Simulation summary

Crystal & System & Theory & Remark & Result \\
\hline
HCOOH on Ge(100)-(2×1) bearing an OH–H pair on every dimer in the same-side (non-alternating) arrangement along the row & coverage 0.78 per nm², intact & ωB97M-V//r2SCAN+rVV10 & not checked against measurements & adsorption energy, negative when adsorption is favourable -0.80 eV \\
CO on the GaN(0001) surface with three Cl atoms per four top-layer Ga & coverage 0.95 per nm², intact & r2SCAN+rVV10 & not checked against measurements; distant slab atoms move, so it may depend on the cell's size; the slab has an unscreened polarization field & adsorption energy, negative when adsorption is favourable -0.26 eV \\
Si$_{2}$H$_{6}$ adsorbed on silicon-terminated Mo$_{3}$Si(110) after deposition of 8.9 at./nm² of silicon & 1.35 nm² cell & RPBE//rev-vdW-DF2 & the same calculation in rev-vdW-DF2 missed its lab check on clean surfaces & surface binding energy of the adsorbate, E$_{b}$ (negative if bound) 0.22 eV \\
Al(CH$_{3}$)ClF on the mixed aluminum/ruthenium-terminated RuAl (110) surface & - & optB88-vdW//rev-vdW-DF2 & the same calculation in rev-vdW-DF2 missed its lab check & surface binding energy of the adsorbate, E$_{b}$ (negative if bound) -1.96 eV; E$_{form}$ (ref. Al(s), CH$_{4}$(g), HCl(g), HF(g), H$_{2}$(g)) -4.02 eV \\
CF$_{2}$ adsorption complex on OH-covered amorphous Ta$_{2}$O$_{5}$, with 4.7 OH groups/nm² & coverage 0.79 per nm², intact & r2SCAN+rVV10 & not checked against measurements; one small patch, and a learned potential made the glass; the surface is metastable, as it has a lower form; at best metastable, as a reacted form is lower in r2SCAN+rVV10; a bond of the surface opens & adsorption energy, negative when adsorption is favourable -1.42 eV \\
Ru(EtCp)2 adsorbed on amorphous HfO2 with 6.7 F per nm² & coverage 0.84 per nm², intact & RPBE-D3//r2SCAN+rVV10 & not checked against measurements; one small patch, and a learned potential made the glass; the surface is metastable, as it has a lower form & adsorption energy, negative when adsorption is favourable -1.23 eV \\
SiH$_{4}$ on Si-terminated NbSi$_{2}$(10$\bar{1}$2) with 5.2 I atoms per nm² preadsorbed & 1.53 nm² cell & optB88-vdW//rev-vdW-DF2 & the same calculation in rev-vdW-DF2 missed its lab check on clean surfaces; the layer rearranges into a higher form than its reference, and a lower one may exist & surface binding energy of the adsorbate, E$_{b}$ (negative if bound) -0.28 eV \\
H$_{2}$ adsorbed on the (10$\bar{1}$5) surface of Ru precovered with 1.8 chd per nm² & 1.69 nm² cell, chd: 1,3-cyclohexadiene & RPBE//rev-vdW-DF2 & the same calculation in rev-vdW-DF2 missed its lab check on clean surfaces; an adsorbed state may be short-lived; it may split as it lands & surface binding energy of the adsorbate, E$_{b}$ (negative if bound) -0.34 eV \\
H2O adsorbed on Al/Co-terminated CoAl(110) precovered with 6.6 AlCl per nm² & 0.91 nm² cell & r2SCAN+rVV10//rev-vdW-DF2 & the same calculation in rev-vdW-DF2 missed its lab check on clean surfaces; an adsorbed state may be short-lived; the slab's lower magnetic state isn't used & surface binding energy of the adsorbate, E$_{b}$ (negative if bound) -0.50 eV; change in E$_{ads}$ with respect to the pristine surface (positive = less strongly bound) -0.01 eV \\
Mo(CH2CHCH2)Cp(CO)2 adsorbed on Mo(321) precovered with 1.8 CH2CHCH2 per nm² & 1.67 nm² cell & rev-vdW-DF2 & this method missed its lab check on clean surfaces; the layer rearranges into a higher form than its reference, and a lower one may exist; an adsorbate's ring lies on the surface, and has nearly left its metal; the search may have missed a lower arrangement of the layer & surface binding energy of the adsorbate, E$_{b}$ (negative if bound) -5.21 eV \\
XeF$_{2}$ on the (101) surface of α-cristobalite SiO$_{2}$ carrying 4.9 F atoms per nm² & coverage 0.61 per nm², intact & r2SCAN+rVV10 & not checked against measurements & adsorption energy, negative when adsorption is favourable -0.38 eV \\
ZrCp(NMe2)3 adsorbed on hydroxylated monoclinic ZrO2(-111), with 4.5 bridging OH per nm² & coverage 0.75 per nm², intact & rev-vdW-DF2//r2SCAN+rVV10 & not checked against measurements; partly dissociated, with a bond stretched by over 18%; a bond of the surface opens & adsorption energy, negative when adsorption is favourable -1.32 eV \\